PdIn [P213, no. 198] by r2SCAN meta-GGA → shear modulus G 36.3 GPa, tensile modulus 99.2 GPa, Poisson's ratio σ 0.37, density ρ 10.3 g cm⁻³, incompressibility K 124 GPa, universal anisotropic index 0.05
LaMg2Au4Zn [R-3m] by r2SCAN meta-GGA → shear modulus G 24.2 GPa, tensile modulus 66.5 GPa, Poisson's ratio σ 0.37, density ρ 10.7 g cm⁻³, incompressibility K 86.1 GPa, universal anisotropic index 1.5